Calculated properties

## ordered Hf0.5Zr0.5O2 in Pc, #7, Ta_Hf-O_i pair, ferroelectric orthorhombic phase with alternating (001) planes of Hf and Zr, q = -1
r2SCAN results
Bader charge of O (one atom 4.7 Å from the defect's centre): -1.30 e
Bader charge of O (one atom 4.9 Å from the defect's centre): -1.35 e
Bader charge of Hf (one atom 5.1 Å from the defect's centre): 2.67 e
Bader charge of O (one atom 5.3 Å from the defect's centre): -1.29 e
Bader charge of Zr (one atom 5.5 Å from the defect's centre): 2.66 e
Bader charge of O (one atom 6.0 Å from the defect's centre): -1.33 e

## aqueous Ge-O scission with OH⁻ as the etching species (Ge(OGeH3)(OH)2-OGeH3 cluster for GeO2), 3 extra explicit H2O, [etchant] = 1 M, associative pathway
ωB97M-V/SMD//B3LYP-D4 results
remark: this method missed its lab check
Gibbs energy barrier at 25 °C (largest rise from the reactants or any minimum reached first): 38.4 kJ/mol
log10 of the Eyring rate per bond in s⁻¹ (25 °C, 1 mol/L of etchant): 6.1

## bare monoclinic HfO2(-111), one impact of a neutral 25 eV N atom, incident along the normal, aimed at a point 0.1 Å from the highest Hf atom, on a line that passes 1.69 Å from O at the top and 0.10 Å from Hf 0.9 Å below the top, slab at 0 K, at the moment of the greatest force on the projectile
r²SCAN molecular dynamics results
remark: one trajectory, not a mean
force on the projectile: 86.7 eV/Å
distance from the projectile to the nearest Hf atom: 1.21 Å
depth of the projectile (below the host's highest atom, negative above it): -0.28 Å
kinetic energy of the projectile: 0.34 eV

## rock-salt magnesium monoxide, Al_Mg-B_Mg pair, charge +1, Cs symmetry, local vibrational mode: the highest of 3
r2SCAN results
share of the mode's kinetic energy (on the defect's B): 0.67
share of the mode's kinetic energy (on an O 1.54 Å from the defect's B): 0.11
share of the mode's kinetic energy (on an O 1.55 Å from the defect's B, the higher in share of 2 such): 0.07
share of the mode's kinetic energy (on an O 1.55 Å from the defect's B, the lower in share of 2 such): 0.04
angle of the motion from a ⟨110⟩ direction (for the defect's B): 17 degrees

## 4H-carborundum in P63mc, #186, Mg_Si-F_i pair, 4H polytype, charge +1, C1 but nearly Cs symmetry, local vibrational mode: the 4th highest of 5, in a phonon gap
r2SCAN results
remark: the ground state's spin is unsure
share of the mode's kinetic energy (on a Si 2.57 Å from the defect's Mg): 0.02
angle of the motion from the c axis (for the defect's Mg): 15 degrees

## NH2/NH-terminated β-Si3N4(0001) (6.0 NH2 nm⁻², 6.0 NH nm⁻²), band of the C-C stretch of CH2 bonded to two C (mixed with the bend of CH bonded to two C and Ru; C-C stretch of CH bonded to two C and Ru; one mode per cell) at the reacting site after the step Ru(chd)(CO)3 → Ru(chd)(CO)2* + CO (chd = 1,3-cyclohexadiene), A_cell = 1.5 nm²
r²SCAN+rVV10 results
remark: the product may have lower forms
mean length of the stretching bonds: 1.512 Å
Cartesian force constant between the bond's two atoms (along the bond): 18.4 eV/Å²
share of the named motion in the band: 29 %

## gaseous MnCp(CO)2(OH2), name: aquadicarbonyl(cyclopentadienyl)manganese
ωB97M-V without VV10//ωB97X-D3(BJ) results
dipole moment: 3.48 D

## gaseous AlH(iBu), name: hydrido(isobutyl)aluminium
binary-encounter-Bethe (BEB) theory on G0W0 levels//ωB97X-D3(BJ) results
remark: not checked against measurements
electron-impact ionization rate coefficient (Maxwellian electrons, kT = 2 eV): 8e-16 m³/s
electron-impact ionization rate coefficient (Maxwellian electrons, kT = 3 eV): 4.9e-15 m³/s
electron-impact ionization rate coefficient (Maxwellian electrons, kT = 5 eV): 2.7e-14 m³/s
electron-impact ionization rate coefficient (Maxwellian electrons, kT = 10 eV): 1.3e-13 m³/s

## Rh in Fm-3m, cleavage through a sheet of Mo on Rh sites in the (111) plane, 4.0 Mo per nm² or 1 per 4 primitive cells of the plane, neutral cell, cut between atomic planes 2.19 Å apart
r2SCAN results
remark: r2SCAN probably overstates the clean faces' magnetism
rigid separation energy (at a rigid opening of 0.25 Å): 0.459 J/m²
rigid separation energy (at a rigid opening of 0.45 Å): 1.146 J/m²
rigid separation energy (at a rigid opening of 0.65 Å): 1.862 J/m²
rigid separation energy (at a rigid opening of 0.9 Å): 2.661 J/m²
rigid separation energy (at a rigid opening of 1.4 Å): 3.788 J/m²
rigid separation energy (at a rigid opening of 2.2 Å): 4.598 J/m²

## aqueous [Ru(C10H12N2O8)(H2O)]⁻ + e⁻ = [Ru(C10H12N2O8)(H2O)]²⁻, ligand, in any protonation state: ethylenediaminetetraacetate
r²SCAN-D4/SMD//B3LYP-D4 with no outer waters and a literature proton hydration energy results
remark: the same calculation in ωB97M-V/SMD missed its lab check; the method's mean absolute error on like measurements is 0.26 V
standard reduction potential vs SHE: -0.68 V

## Hf on Si's site near the interface of monoclinic HfO2(001) on amorphous SiO2, 6.3 Å into the amorphous SiO2 from interface 2, at a site bonded to 4 O, Fermi level at the VBM of monoclinic HfO2, against hcp Hf and Si
HSE06 results
remark: one site in one model; a hybrid's energy for a metal is a doubtful reference; not checked against measurements
formation energy (charge 0): -0.78 eV

## the reaction SiH3CH3* → CH3* + SiH3* on Ni-terminated δ-Ni2Si(100) (axes b < a < c) precovered with 7.6 CH3 per nm², 1.05 nm² cell
rev-vdW-DF2 results
remark: this method missed its lab check on clean surfaces' barriers; the layer rearranges into a higher form than its reference, and a lower one may exist; the search may have missed a lower arrangement of the layer; only an estimate, as no saddle converged
activation barrier from the adsorbed reactant: 2.33 eV
reverse activation barrier from the separately adsorbed products: 1.02 eV
energy of the transition state relative to the gas-phase reactant: 2.09 eV